Computed values

Cd1 Li1 O2 Rb1 (P3m1)
functional: GGA-PBEsol
softest optical mode frequency at q = 0 (negative if unstable): 73.71 cm⁻¹

N1 Ta1 Zr1 (P4/nmm), fixed TaMoN cell
functional: GGA-PBEsol
mean nearest-neighbour (NN) spacing: 2.106 angstrom
mean distance between the Zr site and its first-shell neighbors: 2.159 angstrom

Al3 Zr2 (Fdd2)
functional: GGA-PBEsol
average DOS within approximately ±0.2 eV of the Fermi level: 0.576 states/eV per atom

CsCoS2 (Immm)
functional: BEEF-vdW
average DOS within approximately ±0.4 eV of the Fermi level: 0.944 states/eV per atom
near-E_F spin polarization: -8.14 %
max. atomic spin moment m_s: 1.752 Bohr magnetons